At the DFT (PBEsol) level, a substitutional N impurity at the C site in Al2CO (P-4m2) (1 out of 8) (remark: doubtful) shows a M_tot per cell of 0.333 μB and a maximum site-projected spin moment of 0.005 μB.
At the PET-OMat-S (machine-learned potential) level, a neutral vacancy on the As sublattice (site 3 of 4) in Ga4Al3P3As4 (R3m) (42 atoms per supercell, pure elements as reference) shows a formation enthalpy of 3.40 eV.
At the r2SCAN+D3(BJ)-ATM level, a freestanding sheet of PdBr3 (C2/m) (1L nanosheet) shows a cleavage energy of 0.28 J/m^2.
According to HSE06 hybrid DFT, the MgZn2N2 (10-11) surface (P-3m1) (thickness t = 12.8 Å) has a calculated minimum direct band gap of 1.286 eV.
At the DFT (PBEsol) level, the CdHgZnTe3 (11-20) surface (P3m1) (thickness t = 9.0 Å) shows an EA of 3.96 eV.
At the PBEsol+DMFT level, the Fe2Co (110) surface (I4/mmm) (thickness t = 7.9 Å) shows a calculated VBM–CBM gap of 0.00 eV.
At the TASK level, HfTeSe4 (C2/m) shows a hole effective mass mh* harmonically averaged over directions of 0.229 mₑ.
According to r2SCAN+D3(BJ)-ATM, neutral interstitial O in La2YRh4Sb3 (P-4m2) (30 atoms per supercell, pure elements as reference) has a formation enthalpy of -4.12 eV.
According to DFT (PBEsol), MnPdTe4 (C2/m) (remark: without LO-TO splitting) has a top zone-centre optical mode of 231 cm-1.
At the HSEsol level, a neutral vacancy on the S sublattice (site 6 of 6) in a sheet of TaSn3S6Se2 (supercell of 36 atoms) shows a N(E) within ~0.4 eV of EF of 0.152 states/eV per atom.
At the r2SCAN meta-GGA level, a (100) film of CaPdBi (about 11 Å thick (on the ordered crystal's own axes), with Sb for the outermost Bi) shows an electron work function of 4.01 eV.
At the OFR2 level, MgRh2PdB (P4/mmm) shows a N(E) within ~0.4 eV of EF of 0.771 states/eV per atom.
At the HSE06 hybrid DFT level, Sr substituting for Ba in BaUO4 (Pbcm) (1 in 4) shows a lattice parameter a of 5.692 Å, a b lattice parameter of 8.106 Å, a cell length c of 8.202 Å, an average distance from the impurity site to the 9 nearest atoms of 2.766 Å and a per-atom volume change ΔV/V0 of -2.184 %.
According to TM, IrAlO4 (I4_1md) (remark: doubtful: it includes the strain energy of another functional's geometry) has a formation energy from the elements of -1.76 eV atom⁻¹.
At the DFT (PBEsol) level, a neutral Al-on-In antisite (site 2 of 3) in In3Ga4AlSb8 (Cm) (48-atom cell, from the pure elements) shows a formation enthalpy of -0.18 eV.
At the HISS level, a neutral Ru antisite on the Rh site in RuRh4 (C2/m) (supercell of 30 atoms) shows a N(E) within ~0.4 eV of EF of 0.807 states/eV per atom.